Simulation summary

La4Zn3Ga [R-3m, no. 166], (11-20) surface plane, 7.8 Å film by r2SCAN meta-GGA (remark: doubtful: the cell's symmetry or starting geometry may have kept it from a lower structure) -> WF 3.1 eV
Ta8Zn, (110)-oriented film, about 14 Å thick, with Nb for the outermost Ta by HISS -> WF 4.9 eV